Compound, System, Functional, Remark, Energy relative to the start at s = 1.9 Å [meV per 5-atom cell], Energy relative to the start at s = 2.21 Å [meV per 5-atom cell], Energy relative to the start at s = 2.53 Å [meV per 5-atom cell]
an α-In2Se3-type monolayer of In2Se3, "at -1% biaxial strain, uniform polarization reversal at fixed lattice, starting with the fourfold metal below and sixfold above, s is the path length over all atoms", r²SCAN+rVV10, not checked against measurements, 8.3, -8.2, -13.8